Calculated properties

compound; symmetry; functional; formation energy [eV atom⁻¹]
TaNiAl2; I-4m2; DFT (LDA); -0.2